Within PBEsol, Ga8P3As3Sb2 in Pm (strained +3.6% in shear between [001] and [010]) is found to have a strain energy per atom of 3.132 meV/atom and a τ_shear of 1.204 GPa.

Within r2SCAN, ZnCd3Se2Te2 in Cm (uniaxial [001] strain of -3%, laterally clamped) (remark: doubtful) is found to have a strain energy per atom of 7.096 meV/atom.